Crystal, Space group, Theory, me* [m₀]
NaYCo4O8, "F-43m, cubic", r2SCAN, 1.03